## fresnoite-type Na2VO(P2O7)
r2SCAN+U results
mean Bader basin volume (Na): 9.8 Å³
mean Bader basin volume (V): 7.9 Å³
mean Bader basin volume (P): 3.0 Å³
mean Bader basin volume (O): 16.6 Å³

## RbHgUCl6 (space group P-31c)
r2SCAN+rVV10 results
mean Bader basin volume (Rb): 31.3 Å³
mean Bader basin volume (Hg): 41.2 Å³
mean Bader basin volume (U): 17.4 Å³
mean Bader basin volume (Cl): 33.8 Å³

## PdPt9Sn2 (space group P4/mmm)
DFT (r2SCAN) results
mean Bader basin volume (Pd): 13.9 Å³
mean Bader basin volume (Pt): 16.7 Å³
mean Bader basin volume (Sn): 13.3 Å³

## cubic MgAuAs (magnesium gold arsenide) (space group No. 216)
DFT (r2SCAN) results
mean Bader basin volume (Mg): 6.2 Å³
mean Bader basin volume (Au): 28.2 Å³
mean Bader basin volume (As): 25.8 Å³